First-principles data

compound  space group  theory  remark  single-crystal elastic constant C44 [GPa]
tetragonal CuAuCaGe2  I-4m2  GGA-PBEsol  doubtful: two programs disagree under PBEsol  13.94